DFT results

Calculations on a (100)-oriented slab of MgY2S3 (t_film ≈ 8 Å, surface ∥ parent {110}_cubic, outermost Y → Dy) with GGA-PBEsol yield an avg. NN distance rNN of 2.601 Å, a vertical distance between the top and bottom atoms of 6.010 Å and a minimum distance d_min from a substitution site to any atom in the rest of the slab of 2.672 Å.